Computed values

| compound | functional | remark | dissociation energy at 0 K [eV] |
|---|---|---|---|
| gas-phase dissociation GaH(OtBu)⁺ → Ga(OtBu) + H⁺ | ωB97M-V//ωB97X-D3(BJ) | not checked against measurements | 7.77 |
| the gas-phase dissociation HfF4(NMe3)⁺ (in loosely held pieces) → HfF3(NMe3) + F⁺ | ωB97M-V//ωB97X-D3(BJ) | not checked against measurements | 15.76 |